Simulation summary

At the GGA-PBEsol level, the band of the bend of OH bonded to Si (mixed with the Si-O stretch of OH bonded to Si; motion of the slab's own bonds; the highest in wavenumber of 3 such; 2 modes per cell) at the reacting site before the step O-H* + O-Si(nPr)Cl2* → (O)2Si(nPr)Cl* + HCl (earlier: Si(nPr)Cl3 binds at O-H and loses Cl as HCl) on a-SiO2 terminated by OH at an areal density of 4.1 nm⁻² (1.5 nm² cell) (remark: not checked against measurements; one small patch, and a learned potential made the glass; rough, from few k-points) shows an absolute IR intensity A per cell (E ∥ surface, both directions summed) of 180 km/mol.
At the r2SCAN+rVV10 level, the band of the bend of NH bonded to two Si (mixed with the torsion of OH bonded to Si; the lower in wavenumber of 2 such; one mode per cell) at the reacting site before the step O-H* + SiMe3(NMe2) → O-SiMe3* + HNMe2 on β-Si3N4(0001) with OH and NH coverages of 6.0 and 6.0 nm⁻² (1.5 nm² cell) (remark: not checked against measurements) shows an out-of-plane IR intensity per cell of 4.9 km/mol.